Simulation summary

adsorbate-free Rh (111) facet, Cl atom (in Cl4Nb; bonded to Nb, and to Rh of the surface; one of 3 alike) of reacted NbCl5 (split into Cl4Nb (on Rh) and Cl (on Rh)), at a coverage of 1.01/nm² by r2SCAN ΔSCF on r2SCAN+rVV10 geometries (remark: its lab check passed, but had no case like this; other products may be lower) -> Cl 2p3/2 binding energy (referenced to the Fermi level, calibrated to one measured line) 198.47 eV
Si(001)-(2×1):Cl surface with SB steps of the rebonded type, bare only at the reaction site, reaction Cl* + H* → HCl(g) (recombinative desorption) at two neighbouring rebonded atoms at a step's foot (Ge-Cl and Ge-H), 4.73 nm² surface cell by transition-state theory on HSE06-D3(BJ)//r2SCAN+rVV10 with a ωB97M-V cluster correction (remark: r2SCAN+rVV10 missed its lab check on barriers; a state with two lone dangling bonds may have a lower, spin-polarized form; the products lie above the transition state; the saddle may be that of another motion) -> log10 k (k in s⁻¹) at 400 °C -0.4, log10 k (k in s⁻¹) at 600 °C 3.0, log10 k (k in s⁻¹) at 800 °C 5.2, log10 k (k in s⁻¹) at 1000 °C 6.6